## La₃GdW₆O₂₃F (P1)
r2SCAN results
enthalpy of formation: -2.84 eV atom⁻¹

## Cs3GaNb4W4O24 (P1)
r2SCAN+U results
enthalpy of formation: -2.55 eV atom⁻¹

## ScIn(PO₄)₂ (I4̄m2)
HSE06 results
computed band gap Eg: 5.95 eV

## InTi₃N₂ (P6₃/mmc)
r2SCAN results
V/N: 12.7 A^3/atom

## potassium thiogallate (KGaS₂) (I4̄2d), (110) surface plane
r2SCAN results
ionization potential (IP): 5.60 eV

## Hf₇SnO₁₆ (P2)
r2SCAN results
V/N: 12.2 A^3/atom

## Ta2Re4Fe6Os (R-3m)
r2SCAN results
V/N: 13.4 A^3/atom

## Mn₁₃Ge₂I₂₄ (011̄1) (P3̄)
r2SCAN+U+rVV10 results
remark: perhaps lowered by a distortion
surface energy σ: 0.20 J/m²

## Sc₃C₂ (C2/m)
r2SCAN results
enthalpy of formation: -0.58 eV atom⁻¹

## CsSc₄B₄O₂N (R3m)
r2SCAN results
enthalpy of formation: -1.69 eV atom⁻¹

## YZr₂O₅Cl (100) (P2₁/c)
r2SCAN+rVV10 results
surface energy σ: 0.22 J/m²

## Ta₁₂N₁₂H (P6̄m2), spin polarisation off
r2SCAN results
computed band gap Eg: 0.00 eV

## Ag₂HfI₂Cl₄ (P2/c)
r2SCAN+rVV10 results
enthalpy of formation: -1.31 eV atom⁻¹

## Er₂GeI₂ (0001) (R3̄m)
r2SCAN+rVV10 results
remark: 4f levels left out
ionization potential (IP): 4.67 eV

## Li2PaBr6 (Pnnm)
r2SCAN+rVV10 results
remark: the magnetic order is undecided
max. atomic moment: 0.97 μB
magnetization: 0.05 T
energetic preference for ferromagnetism over the lowest-lying alternative ordering: 0.0 meV per magnetic atom

## CuZnBeSi4BN8 (Pmn21)
HSE06 results
V/N: 8.8 A^3/atom